Computed values

Compound  Symmetry  Theory  Result
Sr2RhAs2  C2/m  r2SCAN+rVV10  bare intraband plasma frequency ħω_p 2.93 eV; lowest of the three principal unscreened plasma energies 1.52 eV; lowest bulk plasmon energy 13.23 eV; solar absorptance αs (opaque) 56 %; VLT (10 nm film) 50 %; width of the hyperbolic frequency range 0.09 eV
FeCo3Si4  R3  DFT (r2SCAN)  11 component of the elastic stiffness tensor in Voigt notation 408 GPa; 12 component of the elastic stiffness tensor in Voigt notation 131 GPa; 13 component of the elastic stiffness tensor in Voigt notation 127 GPa; 33 component of the elastic stiffness tensor in Voigt notation 410 GPa; 44 component of the elastic stiffness tensor in Voigt notation 134 GPa; 14 component of the elastic stiffness tensor in Voigt notation -7.7 GPa